First-principles data

1. the reaction AlH3(N(CH3)3)* → AlH3* + N(CH3)3* on Ru(0001): harmonic transition-state theory on rev-vdW-DF2 (remark: this method missed its lab check on barriers; it probably has a faster way to split) log10 of the forward rate constant in s⁻¹ (200 °C) 0.0, log10 of the forward rate constant in s⁻¹ (300 °C) 2.5, log10 of the forward rate constant in s⁻¹ (400 °C) 4.2, log10 of the backward rate constant in s⁻¹ (300 °C, per site at unit coverages) 6.8, log10 of the reaction probability per collision from the gas (300 °C) 0.0
2. CH3C(CH2)N(a) → CH3C(CH)N(a) + H(a) on the Mo(110) facet: harmonic transition-state theory on optB88-vdW//rev-vdW-DF2 (remark: the same calculation in rev-vdW-DF2 missed its lab check on barriers) log10 of the forward rate constant in s⁻¹ (200 °C) 9.1, log10 of the forward rate constant in s⁻¹ (300 °C) 9.8, log10 of the forward rate constant in s⁻¹ (400 °C) 10.4, log10 of the backward rate constant in s⁻¹ (300 °C, per site at unit coverages) 5.2